DFT results

Al4Y3LaO12 (space group Im-3m) by MACE-MPA-0 (machine-learned potential) => maximum phonon frequency at Γ (simulation cell) 767.7 1/cm